First-principles data

B₂LaNi₈Zr in P6/mmm, Zn dopant on a Ni site (12-fold site), 1 in every 24 substituted by r2SCAN+SOC -> near-Fermi-level density of states (DOS, window half-width ≈ 0.4 eV) 0.599 states/eV per atom
AlGa₅In₂P₈ in P3m1, neutral vacancy on the Ga sublattice (site 4 of 5), simulation box of 48 atoms by DD-r2SCANH (remark: doubtful: the moment doesn't fit the electron count, so bands are partly filled on this k-mesh) -> calculated largest energy gap near the Fermi level 0.681 eV, calculated highest occupied to lowest unoccupied eigenvalue gap 0.000 eV, total magnetization of the cell 1.996 μ_B, maximum site-projected spin moment 0.341 μ_B
LiLuF4 in I41/a, (101) surface, 9.2 Å film by hybrid DFT (HSE06) -> average nearest-neighbor distance 1.952 angstrom, slab thickness d between the centres of the outermost atoms 8.832 angstrom, shortest interatomic distance 1.816 angstrom
Ga₃Ge₂Mg₃Pt in P-62m, (10-10) slab, thickness t = 17.5 Å by DFT (PBEsol) -> work function Φ 3.9 eV
BiPd₆Ta in P4/mmm by optB88-vdW -> near-Fermi-level density of states (DOS, window half-width ≈ 0.4 eV) 0.550 states/eV per atom
La2InGe in Amm2, neutral In-on-La antisite (next to 3 Ge and 4 In), 28-atom cell by hybrid DFT (HSE06) -> near-Fermi-level density of states (DOS, window half-width ≈ 0.4 eV) 0.609 states/eV per atom
Nb2Co3Sn in P63/mmc by MACE-MPA-0 (machine-learned potential) -> GH 61.27 GPa, E_Hill 166.8 GPa, c11 317.7 GPa, c12 142.7 GPa, c13 156.1 GPa, c33 264.9 GPa
NiYZn₃ in P2₁/m, (010) slab, thickness t = 4.0 Å by HSE12s (remark: doubtful: it includes the strain energy of another functional's geometry) -> specific surface energy 1.2 J m⁻²